At the DFT-r2SCAN level, Rb<sub>2</sub>K<sub>2</sub>Bi<sub>2</sub>Si<sub>2</sub>O<sub>7</sub>(CO<sub>3</sub>)<sub>2</sub> (C2, monoclinic) (remark: or more) shows a largest principal effective mass of holes of 50 m0.